Simulation summary

Y3MgNi (space group P2_1/m) by r2SCAN meta-GGA -> ρλ product along the least favorable axis 67.3 ×10⁻¹⁶ Ω m²
Mg6AuSn (space group P4/mmm) by r2SCAN meta-GGA -> mean Bader effective charge Q_B of Mg 1.28 e, mean Bader effective charge Q_B of Au -4.53 e, mean Bader effective charge Q_B of Sn -3.16 e
BiAlOsO6 (space group P312) by r2SCAN meta-GGA -> DOS at the Fermi level 0.20 per eV per atom
Sc2PtAu6 (space group C2/m) by r2SCAN meta-GGA -> reflectivity (450 nm) 47 %, reflectivity (550 nm) 51 %, reflectivity (633 nm) 51 %, reflectivity (650 nm) 52 %
CaRh2Zn4 (space group P42/mnm) by r2SCAN meta-GGA -> absorptive part of the interband relative permittivity at 3 eV 10, absorptive part of the interband relative permittivity at 5 eV 4.9
CuWO3F2 (space group P2_1/m) by r2SCAN meta-GGA -> F-site V_zz 10.0 ×10²¹ V/m², EFG asymmetry (F) 0.66
BaPt2Sn (space group Pmmn) by r2SCAN meta-GGA -> absorptive part of the interband relative permittivity at 0.5 eV 36, absorptive part of the interband relative permittivity at 0.75 eV 41, absorptive part of the interband relative permittivity at 1 eV 37, absorptive part of the interband relative permittivity at 1.25 eV 22, absorptive part of the interband relative permittivity at 1.5 eV 15, absorptive part of the interband relative permittivity at 2 eV 12
CdAl2Te2Se2 (space group P1) by r²SCAN+rVV10 -> volume per atom 28.9 Å³/atom
TaMoO5 (space group C2/c) by r²SCAN+U -> Bader volume averaged over Ta sites 9.1 Å³, Bader volume averaged over Mo sites 9.6 Å³, Bader volume averaged over O sites 13.2 Å³
SrZnTeO5 (space group C2/c) by r2SCAN meta-GGA -> number of electrons in occupied 3d states per Zn atom 9.9, barycentre of the filled part of the Zn 3d band referenced to the valence band edge E_v -4.07 eV, number of electrons in occupied 5s states per Te atom 0.7, barycentre of the filled part of the Te 5s band referenced to the valence band edge E_v -9.59 eV, number of electrons in occupied 5p states per Te atom 1.2, barycentre of the filled part of the Te 5p band referenced to the valence band edge E_v -5.42 eV
Y2Au3Ga (space group Pmm2) by r2SCAN meta-GGA -> width of the hyperbolic region 0.00 eV, average imaginary part of the interband relative permittivity (800–2500 nm) 40
MgTi2FeIr2Al2 (space group P-4m2) by r2SCAN meta-GGA -> volume per atom 14.4 Å³/atom
C15H16O4 (space group P2_1) by r²SCAN+rVV10 shifted to the HSE06 gap -> direct absorption onset at α = 1 μm⁻¹ 4.23 eV, calculated offset of the absorption onset above the band gap 0.01 eV, direct absorption onset at α = 10 μm⁻¹ 5.37 eV, coefficient of direct absorption for 589 nm light 0.00 per μm, η_max of an ideal 0.5 μm thick solar cell (direct transitions only) 0.0 %
Eu4As2O (space group I4/mmm) by r²SCAN+rVV10 -> absorptive part of the interband relative permittivity at 0.5 eV 17, absorptive part of the interband relative permittivity at 0.75 eV 18, absorptive part of the interband relative permittivity at 1 eV 13, absorptive part of the interband relative permittivity at 1.25 eV 7.6, absorptive part of the interband relative permittivity at 1.5 eV 5.4, absorptive part of the interband relative permittivity at 2 eV 4.1
LiBeAs (space group P4/nmm) by r²SCAN + SOC -> SOC-induced valence-band spin splitting 0.00 meV, spin-splitting parameter α of the valence band 0.00 eV Å, conduction-band spin splitting 0.00 meV, SOC-induced spin-splitting parameter α (conduction band) 0.00 eV Å
ScRhPdSb (space group F-43m) by r2SCAN meta-GGA -> reflectivity (450 nm) 43 %, reflectivity (550 nm) 38 %, reflectivity (633 nm) 42 %, reflectivity (650 nm) 45 %